1. β-trisilicon tetranitride, Ti interstitial (Ti$_{i}$), charge +2, spin 1, about S6 symmetry, nucleus: N with 3 Si at 1.77 to 1.78 Å and 1 Ti at 2.39 Å, 2.39 Å from the atom with the most spin, mean of 6 alike: r²SCAN on HSE06 geometries (remark: in a test radical the isotropic part was over 25% off the all-electron value) isotropic ¹⁴N hyperfine coupling a -0.20 MHz, axial ¹⁴N hyperfine coupling b (A∥ = a + 2b) -0.15 MHz